Calculated properties

We ran PBE on Ga6AsN5 (space group P31m) and found that its a is 5.816 angstrom, its lattice constant c is 5.460 angstrom, its density is 5.848 g/cm^3, its nearest-neighbor distance averaged over all atoms is 2.016 angstrom, its smallest first-neighbour distance of nitrogen is 1.956 angstrom and its largest N–ligand distance in the first coordination shell is 2.069 angstrom. When NaCl-type silver monochloride is calculated with PBE, the mean high-frequency relative permittivity is 5.277, the direction-averaged n(0) is 2.297 and the Δn (ne − no) is 0.000. In experiments on it, the electronic permittivity is 3.9 and the refractive index is 2.0224 (cubic, at 1000 nm). When monoclinic BaPbZr2O6 (space group Cm, no. 8) ((100) in-plane biaxial strain of -0.75%) is calculated with PBEsol, the electron effective mass is 0.61 m_e. We ran PBE on trigonal GeSi2 (space group P-3m1, no. 164) (+2.4% strain applied along the [1-100] axis) and found that its electron effective mass is 0.29 m_e. We ran HSE06@PBE on a sheet of MoS2 (-1.2% biaxial strain in its plane) and found that its theoretical Eg^dir is 2.510 eV. When tetragonal La3ScIn4 (space group I4mm, no. 107) is calculated with SevenNet-0 (machine-learned potential), the G_Hill is 10.38 GPa, the polycrystalline Young's modulus (Hill) is 29.03 GPa, the elastic modulus C11 is 58.96 GPa, the elastic modulus C12 is 37.91 GPa, the elastic modulus C13 is 43.11 GPa and the elastic modulus C33 is 63.35 GPa. We ran GLLB-SC on trigonal MgZnSSe (space group P3m1, no. 156) ((0001) in-plane biaxial strain of +1.2%) and found that its directional harmonic mean hole mass ⟨1/mh*⟩⁻¹ is 0.408 m_e. When tetragonal PbCdGeS4 (space group I-4, no. 82) is calculated with PET-MAD-S 1.6 (machine-learned potential), the frequency of the lowest Γ-point optical mode (negative values denote imaginary frequencies) is 40.77 cm^-1. We ran PET-OMat-S (machine-learned potential) on orthorhombic IrMnO4 (space group Cmmm, no. 65) (remark: not the ground state) and found that its G_Hill is 61.12 GPa and its polycrystalline Young's modulus (Hill) is 157.3 GPa. We ran PBEsol on Mg2Cd4ZnSe7 (space group R3m) and found that its heat of formation is -0.75 eV per atom. When Zr3SiC4 (space group P-43m) is calculated with SevenNet-l3i5 (machine-learned potential), the bulk modulus B0 is 139 GPa. When monoclinic Cu2InGaO4 (space group P2/m, no. 10) is calculated with LDA (remark: without LO-TO splitting), the highest phonon wavenumber at q = 0 (without LO–TO splitting) is 706 cm^-1. When orthorhombic ordered Sn0.625Ge0.375O (space group Imm2, no. 44) ((001) in-plane biaxial strain of +1.5%) is calculated with rVV10, the electron effective mass is 0.31 m_e. We ran SevenNet-0 (machine-learned potential) on Mg6ZnS7 (space group R-3m) and found that its G_Hill is 32.75 GPa, its polycrystalline Young's modulus (Hill) is 85.39 GPa, its elastic modulus C11 is 123.3 GPa, its elastic modulus C12 is 52.21 GPa, its elastic modulus C13 is 42.50 GPa and its elastic modulus C33 is 132.4 GPa. We ran PBE+D3(BJ) on monoclinic InAlNSb (space group Pm, no. 6) ((001) in-plane biaxial strain of -0.8%) and found that its largest N–ligand distance in the first coordination shell is 1.925 angstrom and its out-of-plane strain ε⊥ for the (001) orientation is 2.414 %. We ran PBE on monoclinic TiGa2AlP4 (space group Pm, no. 6) (with the lattice vectors of InGa2AlP4) and found that its net magnetic moment μ is 0.09 μB/atom. When TaRhRu2 (space group P4/mmm) is calculated with PBEsol, the basal-plane resistivity scaling figure of merit (ρ0λ) is 5.782 10⁻¹⁶ Ω m² and the (ρλ)_c is 5.849 10⁻¹⁶ Ω m². We ran LDA on tetragonal TlAlTe2 (space group I4/mcm, no. 140) and found that its heat of formation is -0.40 eV per atom. We ran PBE on hexagonal ZrMoS4 (space group P-6m2, no. 187) (remark: doubtful) and found that its average DOS within approximately ±0.2 eV of the Fermi level is 0.158 states/eV per atom. When KPbBr3 (space group Pm-3m) (at 2 GPa) is calculated with r2SCAN, the mean atomic volume is 38.1 Å³ per atom. We ran RPBE on C40 TaSi2 (space group P6222) and found that its average DOS within approximately ±0.2 eV of the Fermi level is 0.363 states/eV per atom. When Li5NCl2 (space group R-3m) is calculated with optB88-vdW, the theoretical band-gap energy is 2.12 eV. When tetragonal ZnGeSi2P4 (space group I-4, no. 82) is calculated with PBE, the average DOS within approximately ±0.2 eV of the Fermi level is 0.243 states/eV per atom. When hexagonal InB3N4 (space group P-6m2, no. 187) is calculated with PBE+D3(BJ), the density is 3.537 g/cm^3, the nearest-neighbor distance averaged over all atoms is 1.703 angstrom, the a is 2.950 angstrom, the lattice constant c is 12.66 angstrom and the average of the 3 shortest interatomic distances from the In site is 1.703 angstrom.